{"compound": "amorphous SiOₓ with x = 1.75 (modelled as Si40O70)", "system": "reaction Si-Si + HBr → Si-Br + H-Si of one molecule with one Si-Si bond, at one 2.32 Å bond picked for a low transition state, with the attacked Si bonded to 3 O and 1 Si, and the leaving Si to 3 O and 1 Si at angles of 104°, 114° and 115° to the bond", "method": "r2SCAN on r2SCAN+rVV10 geometries", "remark": "not checked against measurements; the glass is a bond-switching model", "reactant complex energy with respect to the isolated molecule and the empty glass [eV]": -0.10}
{"compound": "hydrogenated amorphous silicon, with 10% H (modelled as H12Si108)", "system": "reaction Si-H + NH3 → Si-NH2 + H2 of one molecule with one Si-H bond, at one 1.5 Å bond picked as typical, with the attacked Si bonded to H at 1.50, Si at 2.30, Si at 2.32 and Si at 2.32 Å, and the leaving H to 1 Si", "method": "r2SCAN+rVV10", "remark": "not checked against measurements; a learned potential made the glass; other bonds change too; some cells of the glass have a lower form", "reactant complex energy with respect to the isolated molecule and the empty glass [eV]": -0.49}
{"compound": "Zn₂SiO₄ (amorphous)", "system": "reaction Si-O + NH3 → Si-NH2 + H-O of one molecule with one Si-O bond, at one 1.63 Å bond picked as typical, with the attacked Si bonded to 4 O, and the leaving O to 1 Si and 2 Zn at angles of 124° and 129° to the bond", "method": "PBE0-D3(BJ) on r2SCAN+rVV10 geometries", "remark": "not checked against measurements; a learned potential made the glass; other bonds change too; the search is unsure in glasses with a metal; counted from a lower form of the glass", "reactant complex energy with respect to the isolated molecule and the empty glass [eV]": 0.31}
{"compound": "LaAlO₃ (amorphous)", "system": "reaction La-O + CH3OH → La-OCH3 + H-O of one molecule with one La-O bond, at one 2.33 Å bond picked as typical, with the attacked La bonded to 7 O, and the leaving O to 1 Al and 2 La at angles of 98° and 131° to the bond", "method": "r2SCAN+rVV10", "remark": "not checked against measurements; a learned potential made the glass; other bonds change too; the search is unsure in glasses with a metal; includes a lasting rearrangement of the glass", "reactant complex energy with respect to the isolated molecule and the empty glass [eV]": 0.88}
{"compound": "porous organosilicate glass (SiCOH) with a CH3:Si ratio of 2:3 (Si₂₇C₁₈O₄₅H₅₄ model)", "system": "reaction Si-CH3 + H2S → Si-SH + CH4 of one molecule with one Si-CH3 bond, at one 1.84 Å bond picked as typical, with the attacked Si bonded to O at 1.62, O at 1.62, O at 1.64 and C at 1.84 Å, and the leaving C to H at 1.09, H at 1.09, H at 1.10 and Si at 1.84 Å at angles of 111°, 111° and 111° to the bond", "method": "r2SCAN on r2SCAN+rVV10 geometries", "remark": "not checked against measurements; the glass is a bond-switching model", "reactant complex energy with respect to the isolated molecule and the empty glass [eV]": -0.15}
{"compound": "SiOₓ (amorphous, x = 1.5, cell formula Si₄₄O₆₆)", "system": "reaction Si-Si + HCl → Si-Cl + H-Si of one molecule with one Si-Si bond, at one 2.3 Å bond picked for a low transition state, with the attacked Si bonded to 2 O and 2 Si, and the leaving Si to 3 O and 1 Si at angles of 107°, 108° and 116° to the bond", "method": "r2SCAN on r2SCAN+rVV10 geometries", "remark": "not checked against measurements; the glass is a bond-switching model", "reactant complex energy with respect to the isolated molecule and the empty glass [eV]": -0.14}
{"compound": "a-SiC:H with 42 at.% H (modeled as Si₄₀C₄₄H₆₀)", "system": "reaction Si-C + CH3OH → Si-OCH3 + H-C of one molecule with one Si-C bond, at one 1.88 Å bond picked for a low transition state, with the attacked Si bonded to 4 C, and the leaving C to 4 Si at angles of 85°, 119° and 137° to the bond", "method": "PBE0-D3(BJ) on r2SCAN+rVV10 geometries", "remark": "not checked against measurements; the glass is a bond-switching model", "reactant complex energy with respect to the isolated molecule and the empty glass [eV]": -0.28}
{"compound": "GeSe (amorphous)", "system": "reaction Ge-Ge + HCl → Ge-Cl + H-Ge of one molecule with one Ge-Ge bond, at one 2.52 Å bond picked as typical, with the attacked Ge bonded to 4 Ge, and the leaving Ge to 2 Se and 2 Ge at angles of 85°, 114° and 120° to the bond", "method": "PBE0-D3(BJ) on r2SCAN+rVV10 geometries", "remark": "not checked against measurements; a learned potential made the glass", "reactant complex energy with respect to the isolated molecule and the empty glass [eV]": 0.48}
{"compound": "SiO₂ (amorphous, Si:OH = 6:1, model formula Si₃₆O₇₅H₆)", "system": "reaction Si-OH + HBr → Si-Br + H2O of one molecule with one Si-OH bond, at one 1.61 Å bond picked as typical, with the attacked Si bonded to 4 O, and the leaving O to 1 H and 1 Si at an angle of 120° to the bond", "method": "PBE0-D3(BJ) on r2SCAN+rVV10 geometries", "remark": "not checked against measurements; the glass is a bond-switching model", "reactant complex energy with respect to the isolated molecule and the empty glass [eV]": 0.82}
{"compound": "Si₂N₂O (amorphous)", "system": "reaction Si-N + HCl → Si-Cl + H-N of one molecule with one Si-N bond, at one 1.76 Å bond picked as typical, with the attacked Si bonded to 1 O and 3 N, and the leaving N to 3 Si at angles of 134° and 139° to the bond", "method": "rev-vdW-DF2 on r2SCAN+rVV10 geometries", "remark": "not checked against measurements; a learned potential made the glass", "reactant complex energy with respect to the isolated molecule and the empty glass [eV]": 2.29}
{"compound": "borosilicate glass with four B to 15 Si (modelled as Si30B8O72)", "system": "reaction Si-O + HCl → Si-Cl + H-O of one molecule with one Si-O bond, at one 1.62 Å bond picked as typical, with the attacked Si bonded to 4 O, and the leaving O to 2 Si at an angle of 130° to the bond", "method": "rev-vdW-DF2 on r2SCAN+rVV10 geometries", "remark": "not checked against measurements; the glass is a bond-switching model", "reactant complex energy with respect to the isolated molecule and the empty glass [eV]": 0.70}
{"compound": "non-crystalline silicon oxycarbide containing 9 atom % C but no H (simulation cell Si₄₂C₁₀O₆₄)", "system": "reaction Si-C + HCl → Si-Cl + H-C of one molecule with one Si-C bond, at one 1.89 Å bond picked as typical, with the attacked Si bonded to 3 O and 1 C, and the leaving C to 4 Si at angles of 107°, 114° and 117° to the bond", "method": "PBE0-D3(BJ) on r2SCAN+rVV10 geometries", "remark": "not checked against measurements; the glass is a bond-switching model", "reactant complex energy with respect to the isolated molecule and the empty glass [eV]": 0.94}
{"compound": "Ta₃N₅ (amorphous)", "system": "reaction Ta-N + H2 → Ta-H + H-N of one molecule with one Ta-N bond, at one 2.2 Å bond picked for a low transition state, with the attacked Ta bonded to 6 N, and the leaving N to 4 Ta at angles of 96°, 98° and 160° to the bond", "method": "r2SCAN on r2SCAN+rVV10 geometries", "remark": "not checked against measurements; a learned potential made the glass; the search is unsure in glasses with a metal", "reactant complex energy with respect to the isolated molecule and the empty glass [eV]": 0.59}
{"compound": "InGaZnO₄ (amorphous)", "system": "reaction Ga-O + NH3 → Ga-NH2 + H-O of one molecule with one Ga-O bond, at one 1.84 Å bond picked as typical, with the attacked Ga bonded to 4 O, and the leaving O to 2 Ga and 1 Zn at angles of 118° and 122° to the bond", "method": "rev-vdW-DF2 on r2SCAN+rVV10 geometries", "remark": "not checked against measurements; a learned potential made the glass; other bonds change too; the search is unsure in glasses with a metal", "reactant complex energy with respect to the isolated molecule and the empty glass [eV]": 0.57}
{"compound": "organosilicate glass (SiCOH) with one methyl group to each Si (modelled as Si22C22O33H66)", "system": "reaction Si-O + H2S → Si-SH + H-O of one molecule with one Si-O bond, at one 1.63 Å bond picked as typical, with the attacked Si bonded to 3 O and 1 C, and the leaving O to 2 Si at an angle of 133° to the bond", "method": "r2SCAN+rVV10", "remark": "not checked against measurements; the glass is a bond-switching model", "reactant complex energy with respect to the isolated molecule and the empty glass [eV]": -0.03}
{"compound": "Hf₂Si₂O₅N₂ (amorphous)", "system": "reaction Hf-O + H2 → Hf-H + H-O of one molecule with one Hf-O bond, at one 2.21 Å bond picked for a low transition state, with the attacked Hf bonded to 6 O, and the leaving O to 3 Hf at angles of 99° and 137° to the bond", "method": "r2SCAN on r2SCAN+rVV10 geometries", "remark": "not checked against measurements; a learned potential made the glass; the search is unsure in glasses with a metal", "reactant complex energy with respect to the isolated molecule and the empty glass [eV]": -0.11}
{"compound": "amorphous Zr2Al2O7", "system": "reaction Zr-O + NH3 → Zr-NH2 + H-O of one molecule with one Zr-O bond, at one 2.17 Å bond picked as typical, with the attacked Zr bonded to 7 O, and the leaving O to 1 Al and 2 Zr at angles of 97° and 107° to the bond", "method": "r2SCAN on r2SCAN+rVV10 geometries", "remark": "not checked against measurements; a learned potential made the glass; other bonds change too; the search is unsure in glasses with a metal", "reactant complex energy with respect to the isolated molecule and the empty glass [eV]": 1.74}